Simulation summary

With r2SCAN ΔSCF on r2SCAN+rVV10 geometries, we obtain for a surface Zn atom (bonded to 2 F and O, and to C of the adsorbate; 1.2 Å below the adsorbate-free surface's top heavy atom) beside reacted AlMe2Cl (split into C2H6Al (on F, O and Zn) and Cl (on Zn)) on fluorinated hexagonal (wurtzite) ZnO(10-10) with a surface F density of 11.9 nm⁻² (adsorbed at an areal density of 0.75/nm²) (remark: its lab check passed, but had no case like this; the surface is metastable, as it has a lower form; its calibration, in a metal, may not carry over; other products may be lower) a core-level Zn 2p3/2 binding energy (from the vacuum level of the adsorbate-free surface, calibrated to one measured line) of 1028.28 eV.